Computed values

Compound & Space group & Case & Method & Remark & Result \\
\hline
K2Na2Cu4TeSe3 & Cm & - & r²SCAN+D3(BJ) & - & energy of formation -0.72 eV/atom \\
hexagonal Mo2RuAl3 & P63/mmc & using the Nb2RuAl3 cell parameters & rev-vdW-DF2 & - & calculated band gap 0.00 eV \\
rhombohedral MnRu4Ga3 & R-3m & using the MnCo4Ga3 cell parameters & PBEsol & - & net moment 0.28 μB/atom \\
rhombohedral Ni2ZrTiO6 & R3 & - & PET-OMat-S (machine-learned potential) & - & bulk modulus 160 GPa \\
NiPtAl2 & I-4m2 & - & HSE06 & - & lowest optical phonon at the zone centre (negative if imaginary) 138.4 cm⁻¹ \\
tetragonal Hf4Pd & I4/mmm & using the Ti4Pd cell parameters & r2SCAN & without LO-TO splitting & top optical phonon 210 cm-1 \\
rhombohedral Pb4CdSTe4 & R-3m & - & r2SCAN & - & volume 31.7 Å³/atom \\
tetragonal LuB2C2 & I4/mcm & - & PET-MAD-S 1.6 (machine-learned potential) & - & shear modulus (Hill average) 87.46 GPa; Young's modulus (Hill average) 222.7 GPa; elastic constant C11 422.1 GPa; elastic constant C12 198.0 GPa; elastic constant C13 44.91 GPa; elastic constant C33 209.3 GPa \\